Calculated properties

bare, unpassivated (110) InP, surface P atom (bonded to 3 In, and to N of the adsorbate; 0.3 Å below the adsorbate-free surface's top heavy atom) beside reacted Sn(NMe2)4 (split into C6H18N3Sn (on In) and C2H6N (on P)), 0.68 nm⁻² coverage
functional: r2SCAN ΔSCF on r2SCAN+rVV10 geometries
remark: its lab check passed, but had no case like this; other products may be lower
P 2p3/2 core-level binding energy (CLBE, from the surface's pre-adsorption vacuum level, aligned to one measured peak): 134.46 eV
binding energy offset of the phosphorus 2p3/2 photoemission peak from the substrate's own peak: 1.14 eV
P 2p3/2 BE shift from the substrate line (initial-state part only): 0.74 eV
P 2p3/2 final-state shift vs. the substrate line: 0.40 eV